Simulation summary

As measured, Pb3V2O8 (P21/c) has a formation enthalpy of -2374 kJ/mol (298 K). Within r2SCAN, beta-lead(II) orthovanadate is found to have an E_form of -2.08 eV/atom.